DFT results

intermediate along the protonolysis pathway Ta(OH)2I3(g) + H2O(g) → Ta(OH)3I2(g) + HI(g), singlet electronic state, H still bonded to O and Ta newly bonded to O, no other reacting bonds present
functional: PW6B95-D3(BJ)//ωB97X-D3(BJ)
remark: not checked against measurements
enthalpy at 298 K relative to the separated reactants: -11.4 kJ/mol

reactant complex of the gas-phase oxidative addition Ir(C2H4)(acac) + CH3CH2I → Ir(C2H4)(C2H5)(acac)I, singlet; acac: acetylacetonate
functional: r2SCAN-D4//ωB97X-D3(BJ)
remark: not checked against measurements
enthalpy at 298 K relative to the separated reactants: -139.7 kJ/mol

product complex of the gas-phase protolysis TaCp(CO)4 + N2H4 → Ta(NH2NH)(CO)4 + CpH, total electron spin 0
functional: ωB97M-V//ωB97X-D3(BJ)
remark: not checked against measurements
enthalpy at 298 K relative to the separated reactants: 101.5 kJ/mol

product complex of the gas-phase ligand exchange Hf(N(CH3)2)4 + AlI3 → Hf(N(CH3)2)3I + Al(N(CH3)2)I2, total electron spin 0
functional: r2SCAN-D4//ωB97X-D3(BJ)
remark: not checked against measurements
enthalpy at 298 K relative to the separated reactants: -249.9 kJ/mol

reactant adduct in the vapor-phase ligand-exchange step MoF5 + AlH(CH3)2 → MoHF4 + Al(CH3)2F, spin doublet
functional: r2SCAN-D4//ωB97X-D3(BJ)
remark: not checked against measurements
enthalpy at 298 K relative to the separated reactants: -131.1 kJ/mol

reactant complex of the gas-phase reaction Hf(N(CH3)2)3Cp + HOSiH2OSiH2OH → Hf(OSiH2OSiH2OH)(N(CH3)2)2Cp + HN(CH3)2, singlet; path: direct proton transfer from the second OH; second reactant: a molecular model of a pair of neighbouring silanols; surface modeled: silica
functional: PW6B95-D3(BJ)//ωB97X-D3(BJ)
remark: not checked against measurements
enthalpy at 298 K relative to the separated reactants: -83.4 kJ/mol

reactant complex of the gas-phase insertion MoCp2Cl2 + SiH2 → Mo(SiH2Cl)Cp2Cl, total electron spin 0
functional: PBE0-D3(BJ)//ωB97X-D3(BJ)
remark: not checked against measurements
enthalpy at 298 K relative to the separated reactants: -116.6 kJ/mol

reactant adduct in the vapor-phase ligand-exchange step MoO2Cl2 + In(CH3)3 → MoO2(CH3)Cl + In(CH3)2Cl, total electron spin 0
functional: r2SCAN-D4//ωB97X-D3(BJ)
remark: not checked against measurements
enthalpy at 298 K relative to the separated reactants: -27.3 kJ/mol

reactant complex of the gas-phase abstraction Ir(acac)(cod) + CH3 → Ir(cyclo[CH2CH2CHCHCH2CHCHCH])(acac) + CH4, doublet; acac: acetylacetonate, cod: 1,5-cyclooctadiene
functional: PW6B95-D3(BJ)//ωB97X-D3(BJ)
remark: not checked against measurements
enthalpy at 298 K relative to the separated reactants: -68.6 kJ/mol

SnCl2···SiH2Cl2 precursor complex on the gas-phase silylation pathway to Sn(SiHCl2)Cl + HCl, total electron spin 0
functional: PW6B95-D3(BJ)//ωB97X-D3(BJ)
remark: not checked against measurements
enthalpy at 298 K relative to the separated reactants: -29.3 kJ/mol

reactant adduct in the vapor-phase ligand-exchange step BBr2CH3 + Al(CH3)3 → BBr(CH3)2 + Al(CH3)2Br, total electron spin 0
functional: PBE0-D3(BJ)//ωB97X-D3(BJ)
remark: not checked against measurements
enthalpy at 298 K relative to the separated reactants: -44.4 kJ/mol

pre-reaction complex of the gas-phase protolysis Ga(CH3)2(NH2) + NH3 → Ga(CH3)(NH2)2 + CH4, total electron spin 0
functional: PBE0-D3(BJ)//ωB97X-D3(BJ)
remark: not checked against measurements
enthalpy at 298 K relative to the separated reactants: -60.0 kJ/mol